## amorphous HfO2 with 6.7 F per nm², reaction Ru(tmm)(CO)3 → Ru(tmm)(CO)2* + CO (Ru(tmm)(CO)3 = tricarbonyl(trimethylenemethane)ruthenium) at a full inhibitor layer of butanethiol (bound by BuSH + F* → C4H9S* + HF; 4.2 per nm²), 1.19 nm² cell
rev-vdW-DF2//r2SCAN+rVV10 results
remark: not checked against measurements; a surface atom is drawn up, over an unknown barrier; one patch of a glass that a learned potential made; the slab has a lower form
ΔE, separated reactants → adsorbed products: 2.40 eV
reaction energy including product desorption, relative to the separated reactants: 2.42 eV

## pristine (100) surface of TiN, reaction [C5H7O2]* + Ru(cymene)(chd) → [C5H7O2]Ru(cymene)* + chd (Ru(cymene)(chd) = (1,3-cyclohexadiene)(p-cymene)ruthenium) at a full inhibitor layer of acetylacetone (enol) (bound by Hacac → C5H7O2* + ½ H2; 3.4 per nm²), less one molecule per cell,, 1.78 nm² of surface per supercell
rev-vdW-DF2//r2SCAN+rVV10 results
remark: not checked against measurements; a spectator ligand has slipped on or left its metal
reaction energy including product desorption, relative to the separated reactants: 2.38 eV

## methylated amorphous SiO$_{2}$ with 2.8 Si-CH$_{3}$/nm² and 1.4 OH/nm² (model of SiOCH), reaction O-[C3H9Si]* + Cu(hfac)2 → O-Cu(hfac)* + [C3H9Si]hfac (Cu(hfac)2 = bis(hexafluoroacetylacetonato)copper) at a full inhibitor layer of (dimethylamino)trimethylsilane (bound by SiMe3(NMe2) + H* → SiC3H9* + C2H7N; 0.7 per nm²), 1.45 nm² of surface per supercell
optB88-vdW//r2SCAN+rVV10 results
remark: not checked against measurements; one patch of a glass that a learned potential made; the slab may have a lower form
ΔE, separated reactants → adsorbed products: -0.08 eV
reaction energy including product desorption, relative to the separated reactants: 1.08 eV